Simulation summary

We ran r²SCAN on Zr2Rh3In2 [R-3m] and found that its absorption cross section per particle volume (C_abs/V) for a small sphere immersed in water, 400 to 700 nm is 12 μm²/μm³ and its absorption cross section per particle volume (C_abs/V) for a small sphere immersed in water, 700 to 1350 nm is 5.5 μm²/μm³.